At the TASK level, near-interfacial O_i defect in an a-SiO2/a-InGaZnO4 stack (located 4.7 Å from interface 1 within a-InGaZnO4, at q = +2 bonded to 1 Ga + 1 In + 1 O, at q = -2 bonded to 2 Ga + 2 In) (remark: one site in one model; the glass itself may hold the carrier; includes a wider rearrangement of the stack; the defect moves or rebonds away from this site; not converged with the cell's size; the same calculation in HSE06 missed its lab check) shows a (0/-2) charge transition level above the a-InGaZnO4 VBM of 0.95 eV.

According to TASK, near-interfacial N_i defect in an a-Al2O3/a-InGaZnO4 stack (1.1 Å into the amorphous InGaZnO4 from interface 1, bonded to 1 Ga + 2 O at charge +3, bonded to 1 Al + 1 Ga + 1 O + 1 Zn at charge -1) (remark: one site in one model; the glass itself may hold the carrier; not converged with the cell's size; the same calculation in HSE06 missed its lab check) has a (+3/+1) charge transition level above the a-InGaZnO4 VBM of 0.85 eV.

According to hybrid DFT (HSE06), C on O's site near the interface of amorphous HfO2 on amorphous InGaZnO4 (3.1 Å into the amorphous InGaZnO4 from interface 1) (remark: one site in one model; a metastable level; the glass itself may hold the carrier; includes a wider rearrangement of the stack; this method missed its lab check) has a (+1/0) charge transition level above the a-InGaZnO4 VBM of 2.50 eV and a (-1/-2) charge transition level above the a-InGaZnO4 VBM of 2.61 eV.